r²SCAN+rVV10 predicts that the band of the Si-O stretch of OH bonded to Si (mixed with the motion of the slab's own bonds; 2 modes per cell) on amorphous SiO₂ after drying (1.4 free OH/nm², with strained, exposed Si) (lateral cell size 1.5 nm²) (remark: such values missed their lab check in r2SCAN+rVV10; one small patch, and a learned potential made the glass) has a ν̃_harm of the band's lowest-wavenumber component of 955 cm-1 and a highest harmonic frequency in the band of 966 cm-1.
r²SCAN+rVV10 gives the band of the Al-N stretch of NH2 bonded to Al (mixed with the motion of the slab's own bonds; wag of NH2 bonded to Al; the lower in wavenumber of 2 such; 11 modes per cell) on AlN(0001), with NH2 on three in four of the top Al atoms and NH3 on the rest (1.0 nm² cell) (remark: the slab has an unscreened polarization field) a ν̃_harm of the band's lowest-wavenumber component of 639 cm-1, a highest harmonic frequency in the band of 681 cm-1, a harmonic vibrational frequency for an electric field normal to the surface of 678 cm-1 and a harmonic frequency for in-plane polarization of 651 cm-1.